KSbTe2 in R3m was studied in r2SCAN, where its elastic Debye temperature equals 183.0 K. intermetallic CoIn in Pm-3m, #221 was studied in LDA, where its elastic Debye temperature equals 326.7 K. BaSrGe2Se4 in P2/m, #10 was studied in r2SCAN, where its elastic Debye temperature equals 260.2 K. Within r2SCAN, NiAs-type IrSn in P63/mmc, #194 is found to have an elastic Debye temperature of 268.6 K. intermetallic Nb2Ir2GaBi in I-42d, #122 (at the lattice parameters of Nb2Co2GaBi) was studied in PBEsol, where its elastic Debye temperature equals 316.7 K. Within PET-OMat-S (machine-learned potential), titanium platinum silicide (TiPtSi) in P63mc, #186 is found to have an elastic Debye temperature of 335.5 K. Within PBEsol, intermetallic LaZr2Pb in Cmcm, #63 is found to have an elastic Debye temperature of 189.4 K. Li2CdGeS3Se in Cm was studied in r2SCAN, where its elastic Debye temperature equals 274.1 K. Within PBEsol, HfSnSi2O8 in I-4m2 is found to have an elastic Debye temperature of 604.7 K. Within PBEsol, intermetallic MoRuCoAl in Pmmm, #47 is found to have an elastic Debye temperature of 443.0 K. Within PBEsol, Cu2HgSiS4 in I-42m, #121 is found to have an elastic Debye temperature of 299.0 K. intermetallic NiAl2Cu3 in Pmmm, #47 was studied in r2SCAN, where its elastic Debye temperature equals 441.0 K.